Calculated properties

Pt2S2Se4Ti [P3m1, no. 156]
functional: rev-vdW-DF2
density of states within about 0.2 eV of the Fermi level: 0.261 states/eV per atom

Ir2LiNaO6 [R3, no. 146]
functional: GGA-PBEsol
density of states within about 0.2 eV of the Fermi level: 0.573 states/eV per atom

BNi2Pd [Cmcm, no. 63], (001) in-plane biaxial strain of +0.5%
functional: WC
density of states within about 0.2 eV of the Fermi level: 0.650 states/eV per atom

YFe2N6 [P6/mmm]
functional: r²SCAN
remark: doubtful
density of states within about 0.2 eV of the Fermi level: 0.271 states/eV per atom

AgFe2Mg3 [P4/mmm, no. 123]
functional: GGA-PBEsol
density of states within about 0.2 eV of the Fermi level: 0.627 states/eV per atom
spin polarisation near the Fermi level: -50.21 %
shear modulus (Hill average): 45.41 GPa
Young's modulus (Hill average): 115.1 GPa
elastic constant C11: 170.2 GPa
elastic constant C12: 14.87 GPa

GePd2SiSr2 [P4mm, no. 99]
functional: r²SCAN
density of states within about 0.2 eV of the Fermi level: 0.664 states/eV per atom

CLaRe2Si2Y [Cm, no. 8], in the unit cell of LaYFe2CSi2
functional: GGA-PBEsol
density of states within about 0.2 eV of the Fermi level: 0.497 states/eV per atom

In3S2Te2 [C2/m, no. 12], in the unit cell of Sc3Te2S2
functional: GGA-PBEsol
density of states within about 0.2 eV of the Fermi level: 0.253 states/eV per atom